{"compound": "Zn2CdMgS4", "space_group": "P3m1, trigonal", "method": "HSE06@PBE", "calculated lowest direct band-gap energy E_dir [eV]": 2.898}